Simulation summary

PBEsol gives cubic antiperovskite Sr3SiO [Pm-3m] a bulk modulus K of 53 GPa.
PBEsol gives Ir5Co [C2/m] (spins parallel) an atomic volume of 13.5 Å³/atom.
PBEsol gives cubic perovskite RbTaO3 (remark: doubtful) a hole effective mass (harmonic mean over directions) of 1.408 mₑ.
r2SCAN gives MnCrF6 [R-3] (lattice fixed to that of CdCrF6) a net magnetization of 0.88 μB per atom.
r2SCAN gives W3Mo4 [Fmm2] (under uniaxial strain of +1.6% in the [001] direction, other dimensions fixed) a theoretical band gap of 0.00 eV.
PBEsol gives Co6NiPd [Pm] (Pm order with 56% unlike pairs) a net magnetization of 1.37 μB per atom.
LDA predicts that SrRh2O6 [P-31m] (remark: doubtful: the result may owe much to the strain of another method's geometry) has an electronic DOS in a window of about ±0.2 eV centered on the Fermi energy of 1.225 states/eV per atom.
LAK gives Ti4AlGaC2 [P-6m2] a theoretical band gap of 0.00 eV.
r2SCAN+rVV10 gives SnGe11Si2 [R3m] (remark: doubtful: the gap is so narrow that the bands may be crossed or inverted) a theoretical band gap of 0.03 eV.
PET-OMAD-S (machine-learned potential) predicts that Cu2CdSiSe2Te2 [C2] has an atomic volume of 24.5 Å³/atom.
r2SCAN gives PtAu2AgIn2 [R3m] an atomic volume of 21.2 Å³/atom.
SevenNet-l3i5 (machine-learned potential) gives BiSbSTe2 [Imm2] a ΔHf of -0.05 eV per atom.
r2SCAN gives HfTiSi4 [F222] ((001)-plane biaxial strain: +2.4%, cell clamped out of plane) an average nearest-neighbour interatomic distance of 2.600 angstrom, a smallest first-neighbour distance of silicon of 2.578 angstrom and a d_max from Si to its first coordination shell of 3.338 angstrom.
LDA gives C32H34N2O2S2 [P-1] (at a pressure of 3 GPa) (remark: doubtful) a hole effective mass (harmonic mean over directions) of 4.653 mₑ.
PBEsol predicts that MoNi3Ge2Si2 [Amm2] has an electronic DOS in a window of about ±0.2 eV centered on the Fermi energy of 0.589 states/eV per atom.
MACE-MPA-0 (machine-learned potential) predicts that Mg4PdPt2 [R-3m] has a ΔHf of -0.75 eV per atom.